Calculated properties

crystal  space group  case  theory  remark  result
Lu5Sc3C6  P1  -  r2SCAN-L  doubtful  electron effective mass m* 0.24 m₀
CaZnPb  P63mc  -  DFT (LDA)  -  calculated band gap 0.00 eV
Nb5Au(100) surface  Cmmm  9.2 Å thick film  vdW-DF3-opt1  -  density of states within about 0.2 eV of the Fermi energy 1.177 states/eV per atom
Co2NiAg(110) surface  P4mm  5.5 Å thick film  MACE-MPA-0 (machine-learned potential)  -  surface formation energy 1.69 J/m^2
Ca2MgO3(001) surface  Immm  14.6 Å thick film  rMS-RPBEl  -  E_vac − E_VBM 3.11 eV
La2AuAl7  P4mm  Ga substituting for Al (site 2 of 5), 1 in 28  r2SCAN+SOC  -  density of states within about 0.4 eV of the Fermi energy 0.346 states/eV per atom
IrCuS3  C2/m  -  SevenNet-l3i5 (machine-learned potential)  -  formation enthalpy -0.26 eV/atom
ScTiNi2(110) surface  P4/mmm  8.5 Å thick film  DFT-HSE06  -  calculated band gap 0.00 eV
Mg4Zn3O7  R3  neutral vacant oxygen site (Va_O) (site 1 of 3), 28-site supercell  DFT-HSE06  -  calculated max. energy gap near EF 3.569 eV; calculated energy of the lowest unoccupied state relative to the highest occupied state 3.569 eV
Bi3TaO7  C2221  -  r2SCAN+D3(BJ)  -  calculated max. energy gap near EF 2.756 eV; calculated energy of the lowest unoccupied state relative to the highest occupied state 2.756 eV
Ti7C3N4  R-3m  boron dopant on a nitrogen site (B_N) (site 2 of 2), 25% B doping  DFT-HSE06  -  density of states within about 0.4 eV of the Fermi energy 0.264 states/eV per atom
Ca2AgZn3Sn4  C222  Pb substituting for Sn (site 2 of 3), 1 in 12  DFT-r2SCAN  -  density of states within about 0.4 eV of the Fermi energy 0.235 states/eV per atom
Ag2SiTe3(010) surface  P21/c  7.3 Å thick film  DFT-r2SCAN  -  E_vac − E_VBM 5.34 eV
TaSiC2  R3m  -  DFT-r2SCAN  -  a-axis length 3.203 Å; c-axis length 16.59 Å
RbKTl2Cl4  P2/m  neutral Cl interstitial, 32-atom cell  DD-PBE0  -  calculated max. energy gap near EF 2.976 eV; calculated energy of the lowest unoccupied state relative to the highest occupied state 2.849 eV; cell spin magnetic moment 1 Bohr magnetons; maximum spin magnetic moment on a single atom 0.527 Bohr magnetons
Sr4Nb3O10  I4/mmm  neutral vacant niobium site (Va_Nb) (site 1 of 2), 34-atom supercell, referenced to the pure elements  DFT-HSE06  doubtful: it includes the strain energy of another functional's geometry  formation enthalpy 1.41 eV